Sr3Au9Sn2 in Immm | DFT-r2SCAN | color coordinate L* 85 | CIELAB a* 1 | b* value 6 | chroma C* 6